We ran DFT (r2SCAN) on Sn2Pb2Zr9C6 (space group C2/m) and found that its net magnetization is 0.00 μB per atom.
When Bi3In3La2 (space group Pmmm) is calculated with r2SCAN+rVV10, the net magnetization is 0.00 μB per atom.
When Al7Zn2Na2P9 (space group Imm2) is calculated with LAK, the net magnetization is 0.00 μB per atom.
We ran r2SCAN+D4 on Si5S2 (space group P-4m2) and found that its net magnetization is 0.00 μB per atom.
When Ti15FeO32 (space group I-4m2) is calculated with r2SCAN+U (remark: the magnetic order is undecided), the net magnetization is 0.08 μB per atom.
When rhenium(IV) oxide (ReO2) (space group Pbcn) is calculated with DFT (r2SCAN), the net magnetization is 0.00 μB per atom.
We ran HSE06+D3 on Ca3Cd7O10H10Cl10 (space group P2_1/m) and found that its net magnetization is 0.00 μB per atom.
We ran DFT-PBEsol on Mg4RuRh6P6 (space group Im-3m) and found that its net magnetization is 0.00 μB per atom.
When VPt8 (space group I4/mmm) is calculated with DFT (r2SCAN) (remark: the magnetic order is undecided), the net magnetization is 0.02 μB per atom.
We ran r2SCAN+rVV10 on Mg3GeTe (space group R-3m) and found that its net magnetization is 0.00 μB per atom.
We ran r2SCAN+U on Ti11NiO24 (space group Immm) and found that its net magnetization is 0.00 μB per atom.
When Mo2Nb4C5 (space group C2/m) is calculated with DFT (r2SCAN), the net magnetization is 0.00 μB per atom.
When β-Mo8O23 is calculated with r2SCAN+U, the net magnetization is 0.00 μB per atom.
We ran DFT (r2SCAN) on Os2Ba6ON6 (space group R-3) (remark: the magnetic order is undecided) and found that its net magnetization is 0.13 μB per atom.
We ran DFT (r2SCAN) on Ba4GeO6 (space group R-3c) and found that its net magnetization is 0.00 μB per atom.
When CaPdZnSi2 (space group I-4m2) is calculated with DFT (r2SCAN), the net magnetization is 0.00 μB per atom.